DFT results

Q: What does PET-OMat-S (machine-learned potential) give for a neutral N vacancy (next to 3 In and 3 Sc) in InScAlN3 (space group P3m1) (24-atom cell, from the pure elements)?
A: The E_f is 2.37 eV.

Q: What does DFT (PBEsol) give for Hf2TiN3(001) (space group Immm) (14.0 Å thin film)?
A: The surface energy γ is 3.12 J/m².

Q: What does DFT (PBE) give for a neutral Ta monovacancy in TaNbN2 (space group Pmm2) (32 atoms/cell)?
A: The mean outward NN displacement Δr around the defect is 0.114 Å and the largest host-atom relaxation distance is 0.148 Å.

Q: What does PBE+D3(BJ) give for Cl replacing S (site 1 of 4) in Mo3ReS8 (space group Pmm2) (on 1 of 16 sublattice sites)?
A: The mean density of states in a window of roughly ±0.4 eV centred on EF is 0.162 states/eV per atom.

Q: What does DFT (PBE) give for the (100) surface of LaAgOS (lanthanum silver oxysulfide) (space group P4/nmm) (4.1 Å thin film)?
A: The EA is 3.35 eV.

Task: estimate the MACE-MPA-0 (machine-learned potential) result for Ti7CrCN3 (space group C2).
Answer: volume 12.6 A^3/atom

Task: estimate the SevenNet-0 (machine-learned potential) result for Ga replacing Al (10-fold site) in PtCuAl4 (space group R-3m) (on 1 of 16 sublattice sites).
Answer: energy of substitution 0.23 eV

Q: What does PBE+D3(BJ) give for a 2D sheet of ScSbSe2Te (space group R3m) (N = 2 layers)?
A: The cleavage energy Ecl is 0.48 J/m².

Q: What does PET-MAD-S 1.6 (machine-learned potential) give for InAlS3 (space group R3c)?
A: The formation energy per atom is -0.97 eV per atom.

Task: estimate the DFT (PBEsol) result for a neutral P monovacancy in Al4PAs3 (space group Pmm2) (32 atoms/cell) (remark: doubtful: the moment doesn't fit the electron count, so bands are partly filled on this k-mesh).
Answer: calculated maximum gap around the Fermi energy 0.652 eV and calculated occupied-unoccupied gap 0.000 eV

Task: estimate the r²SCAN+rVV10 result for Al substituting for Sc in InScGa2O6 (space group R3) (1 in 4).
Answer: calculated maximum gap around the Fermi energy 3.509 eV and calculated occupied-unoccupied gap 3.509 eV

Task: estimate the DFT (PBEsol) result for TaWO4 (space group Cmmm).
Answer: formation energy per atom -2.27 eV per atom